Computed values

compound, functional, shortest nearest-neighbour distance across the interface [angstrom], interface dipole barrier [eV]
Hf2S (0001) on a CaI2 (0001) substrate, r²SCAN+rVV10, 3.23, 1.34
In (110) on an Ag2O (100) substrate, r²SCAN+rVV10, 2.10, -0.186